DFT results

According to derived from HSE06 under pressure (with r2SCAN's cells and pressures), RhCoS3 (space group R-3) has a decrease in the difference between the HSE06 minimum direct and fundamental gaps for a 1% volume expansion of 3 meV.

According to derived from HSE06 under pressure (with r2SCAN's cells and pressures), Cu2MgCaAs2 (space group P-3m1) has a decrease in the difference between the HSE06 minimum direct and fundamental gaps for a 1% volume expansion of 55 meV.